rubidium tetrafluoroaluminate (RbAlF4) (space group No. 59) was studied in DFT (r2SCAN), where its m_h* (∥ b) equals 4.7 m₀, its hole mass parallel to the c-axis equals 9.4 m₀ and its hole effective mass along a equals 10 m₀.
Within r2SCAN+U, Zn2CoPoO6 (space group No. 15) is found to have an average cobalt spin moment with its induced spin polarisation included of 3 μB.